TiAlN2 (I41/amd), Ir migration by the vacancy mechanism, an ordered alloy, on N's site, paired with a vacancy of N / PBEsol on r2SCAN geometries (remark: not checked against measurements) / solute-vacancy binding energy (positive if they attract) 1.18 eV
orthorhombic rhodium monosilicide (RhSi) (Pnma, no. 62), palladium diffusion by exchange with a vacancy, on Rh's site, paired with a vacancy of Rh, axes b < a < c / PBEsol on r2SCAN geometries (remark: not checked against measurements) / solute-vacancy binding energy (positive if they attract) 0.23 eV
Pd2Si (P-62m), Ir migration by the vacancy mechanism, on Pd's site, paired with a vacancy of Pd / PBEsol on r2SCAN geometries (remark: not checked against measurements) / solute-vacancy binding energy (positive if they attract) 0.15 eV
Ti3SiC2 (P63/mmc), Sb migration by the vacancy mechanism, on Si's site, paired with a vacancy of Si / optB86b-vdW on r2SCAN geometries (remark: not checked against measurements) / solute-vacancy binding energy (positive if they attract) 0.11 eV
Ru2Al3 (I4/mmm), Cu migration by the vacancy mechanism, on Ru's site, paired with a vacancy of Ru / optB86b-vdW on r2SCAN geometries (remark: not checked against measurements) / solute-vacancy binding energy (positive if they attract) 0.33 eV
Ti2N (P42/mnm), Pd migration by the vacancy mechanism, on Ti's site, paired with a vacancy of Ti / RPBE on r2SCAN geometries (remark: not checked against measurements) / solute-vacancy binding energy (positive if they attract) 0.52 eV
cubic AlIr (Pm-3m, no. 221), tin diffusion by exchange with a vacancy, starting from Sn on Ir's site and a vacancy of Ir, whose lowest pair has Sn moved to Al's site / r2SCAN (remark: not checked against measurements; the ideal crystal is unstable in this method; may not be converged with the cell's size; the host rearranges differently round the pair and the lone vacancy) / solute-vacancy binding energy (positive if they attract) 0.36 eV
cubic hafnium(IV) carbide (HfC) (Fm-3m, no. 225), antimony diffusion by exchange with a vacancy, on Hf's site, paired with a vacancy of Hf / optB86b-vdW on r2SCAN geometries (remark: not checked against measurements) / solute-vacancy binding energy (positive if they attract) 2.27 eV
Ti2AlN (P63/mmc), Na migration by the vacancy mechanism, on Al's site, paired with a vacancy of Al / r2SCAN (remark: not checked against measurements) / solute-vacancy binding energy (positive if they attract) 0.00 eV
hexagonal AlTi2C (P6_3/mmc, no. 194), gallium diffusion by exchange with a vacancy, on Al's site, paired with a vacancy of Al / optB86b-vdW on r2SCAN geometries (remark: not checked against measurements) / solute-vacancy binding energy (positive if they attract) 0.06 eV
ZrSi2 (Cmcm), Nb migration by the vacancy mechanism, on Zr's site, paired with a vacancy of Zr, axes c < a < b / optB86b-vdW on r2SCAN geometries (remark: not checked against measurements) / solute-vacancy binding energy (positive if they attract) 0.24 eV
cubic nickel monoaluminide (NiAl) (Pm-3m, no. 221), lanthanum diffusion by exchange with a vacancy, on Al's site, paired with a vacancy of Al / PBEsol on r2SCAN geometries (remark: not checked against measurements; the host rearranges differently round the pair and the lone vacancy) / solute-vacancy binding energy (positive if they attract) 1.69 eV